tetragonal HfPd₂Si₂ (100) (I4/mmm) (3.9 Å thin film) was studied in r2SCAN meta-GGA, where its calculated band gap Eg equals 0.00 eV.

rhombohedral Ca₄RhAg₃ (R-3m) was studied in HSE06 hybrid DFT, where its calculated band gap Eg equals 0.00 eV.

alpha-OsP₄ (010) (P2₁/c) (14.0 Å thin film) was studied in HSE06 hybrid DFT, where its calculated band gap Eg equals 1.10 eV. Experimentally, bulk OsP4 (r, CdP4 type, P21/c) has a band gap of 0.4 eV (powder, 300 to 500 K, thermal gap, twice the resistivity activation energy, resistivity vs temperature).

Within M05-2X, monoclinic Cr₂CuAgSbS₆ (C2) is found to have a calculated band gap Eg of 2.35 eV.